At the r²SCAN+rVV10, against HSE06's band edges level, the hydrogen interstitial in hexagonal BiCa2I in P63/mmc shows a depth of the donor charge transition level from the CBM of 1.33 eV, an acceptor energy level E_A measured from the top of the valence band of 0.31 eV and an energy separation between the deepest defect level and the nearest band edge of 0.31 eV. According to B3LYP-D3(BJ), HF with formic acid, 175 °C, 3000 Pa (remark: the pressure is the additive's, beside 1,000 Pa of HF) has a transition state energy on oxide with the additive of 0.23 eV. At the golden rule with model ε(q) on k·p from HSE with spin-orbit coupling, exact exchange interpolated by composition level, Ga3InAs4 at +1.5% strain shows a direct hole Auger coefficient Cp (log10) of -28.03 cm⁶/s. At the DFT (r2SCAN) level, beta-Sn shows a magnetization M of 0.00 μB/atom. At the DFT (r2SCAN) level, hexagonal BaCu6Th2 in P6/mmm shows a heat of formation of -0.12 eV per atom. At the hybrid DFT (HSE06) level, monoclinic AuLu6Na5S12 in C2 shows a magnetization M of 0.00 μB/atom. At the VASP (PBE) level, Sb in a dilute Cu–Sb alloy at 380 °C and +0.2 GPa (remark: positive pressure is hydrostatic tension) shows a solute-vacancy binding energy E_b of 0.508 eV, a pre-exponential frequency factor of 3.14 THz, an Arrhenius activation energy of the solute diffusivity of 1.39 eV and a log10 impurity diffusivity [cm^2/s] of -12.74. According to RPBE, the (1 1 2) face of tetragonal Ir3Zn in I4/mmm has a RPBE activation energy for N2 dissociation from the gas phase of 2.47 eV, a DFT-RPBE N2 dissociation barrier relative to the adsorbed molecule of 2.70 eV, a RPBE energy of the N2 dissociation transition state relative to the gas-phase molecule and clean surface of 2.47 eV, a non-dissociative N2 adsorption energy with the RPBE functional of -0.23 eV and an E_ads(dissociated N2, adjacent fragments, RPBE) of 1.24 eV.